Simulation summary

Crystal & Space group & Theory & Mean Ge–neighbor distance (10 nearest neighbors) [Å] \\
\hline
TiSiGe & Fdd2 & r2SCAN & 2.727 \\
Sn2Zn4Co4SiGe & Imm2 & r2SCAN & 2.690 \\